With optB88-vdW//rev-vdW-DF2, we obtain for the reaction Ta(CH3)3Cl2* → Ta(CH3)3Cl* + Cl* on Si-terminated TaSi2(10-12) precovered with 6.5 CH3 per nm² (1.53 nm² cell) (remark: the same calculation in rev-vdW-DF2 missed its lab check on clean surfaces' barriers; the saddle has no imaginary mode on a rigid slab; the surface itself rearranges; the layer rearranges into a higher form than its reference, and a lower one may exist) an energy of the transition state relative to the gas-phase reactant of 1.31 eV. Calculations on an In atom (bonded to 5 O at 1.96 to 2.47 Å; 5.2 Å from the defect's centre; 0.3 Å into the amorphous SiO2 from the interface) at an O vacancy with added N (charge +5; 0.9 Å into the amorphous InGaZnO4 from the interface) in a stack of a-SiO2/a-InGaZnO4 stack with r²SCAN ΔSCF on HSE06 geometries (remark: atoms' shifts narrowly missed their lab check; one small model of the interface; includes a wider rearrangement of the stack; an unsure alignment; atoms move off their sites; includes this model's interface dipole) yield a core-level In 3d binding-energy shift (relative to the mean line inside the amorphous InGaZnO4 without the defect) of 1.41 eV. With r²SCAN+rVV10, we obtain for the Pt(111)/Pca2_1-Hf0.5Zr0.5O2(111)/Pt(111) junction in short circuit (8-cation-plane ordered-alloy film, fcc Pt electrodes strained to the film's in-plane lattice, abrupt monodomain model, P referenced to cubic fluorite, interface at the tail of P) (remark: not checked against measurements; an electrode reconstructed) an areal density of contacts from the film's O to the electrode's Pt of 6.6 per nm², a shortest length of contacts from the film's O to the electrode's Pt of 2.02 Å, a mean length of contacts from the film's O to the electrode's Pt of 2.10 Å, an areal density of contacts from the film's Hf to the electrode's Pt of 13.3 per nm², a shortest length of contacts from the film's Hf to the electrode's Pt of 3.04 Å and a mean length of contacts from the film's Hf to the electrode's Pt of 3.45 Å. Calculations on GaSb in F-43m (in shear on (111) along [1-10], other stresses relaxed) with r2SCAN yield a true shear stress (at 1.4% shear strain) of 0.39 GPa, a true shear stress (at 3.5% shear strain) of 1.00 GPa, a true shear stress (at 7% shear strain) of 1.96 GPa, a true shear stress (at 10.5% shear strain) of 2.82 GPa, a true shear stress (at 14% shear strain) of 3.56 GPa and a true shear stress (at 17.5% shear strain) of 4.15 GPa. With ωB97X-D3(BJ), we obtain for the gas-phase protolysis SiH(N(CH3)2)3 + HI → SiI(N(CH3)2)3 + H2 a Si-H distance (reacting bond in the first reactant) of 1.49 Å, a Si-H Mayer bond order (reacting bond in the first reactant) of 0.97, a Hirshfeld charge on the Si in the first reactant of 0.41 e, a H-I distance (reacting bond in the second reactant) of 1.61 Å and a H-I Mayer bond order (reacting bond in the second reactant) of 0.99. Calculations on the N_O–H_i pair in θ-Al2O3 (charge -1, spin 1/2, on the O site with 3 Al at a mean 1.83 Å, about Cs symmetry, nucleus: N with 1 H at 1.09 Å and 3 Al at 1.80 to 1.91 Å, part of the defect, 1.09 Å from the atom with the most spin) with HSE06 (remark: this charge is never the stable one) yield a net p spin on the atom (in its PAW sphere) of 0.081 electrons. Calculations on Sb_3/ZnO(10-10) (wurtzite, bare surface) (no reaction with the surface) with PBEsol (remark: the same calculation in r2SCAN+rVV10 missed its lab check) yield an energy of the heaped or upright form less the flat-lying form of 0.96 eV. With r2SCAN, we obtain for P6_3mc ZnO with a substitutional Y_Zn concentration of 5.9×10²⁰ cm⁻³ (1.39% of Zn sites) (periodic arrangement of neutral dopant atoms, cell size and shape as in the undoped r2SCAN bulk) (remark: the same calculation in HSE06 missed its lab check) a change from spin-orbit coupling in the optical effective mass (undoped host with as many electrons in rigid bands) of 0.0 %. With RPBE on r²SCAN geometries, we obtain for Ge migration by the vacancy mechanism in ZrN in Fm-3m (on N's site, paired with a vacancy of N) (remark: not checked against measurements; activation energies built on it missed their lab check) a migration barrier (in all three dimensions) of 3.19 eV and a top of the highest hop in which the guest moves (above the lowest guest-vacancy pair) of 3.19 eV. Calculations on the surface reaction AlH(CH3)2_ad → Al(CH3)2_ad + H_ad on Al-terminated RuAl(100) in the presence of 16.7 coadsorbed O per nm² (A = 1.07 nm²) with optB88-vdW//rev-vdW-DF2 (remark: the same calculation in rev-vdW-DF2 missed its lab check on clean surfaces' barriers; the layer has a lower arrangement that the search missed; the surface itself rearranges; the layer rearranges into a lower form than its reference; only an estimate, as no saddle converged) yield an energy of the transition state relative to the gas-phase reactant of -2.11 eV. With HSE06, we obtain for the B_Sb defect in cubic Al8SbAs7 in F-43m, No. 216 (ordered alloy) (remark: may be too deep; unreliable, as a larger cell changes the relaxation energy greatly) a relaxation energy (electron capture at charge -1) of 0.28 eV and a mean phonon energy (electron capture at charge -1) of 47 meV. With DD-PBE0 on HSE06 geometries, we obtain for W on Al's site in wurtzite AlN in P63mc (charge -1, spin 2, about Cs symmetry) (remark: sensitive to the k-mesh) a net spin on all the Al atoms of 0.61 electrons, a net spin on all the N atoms of 0.90 electrons and a net spin on all the W atoms of 2.48 electrons.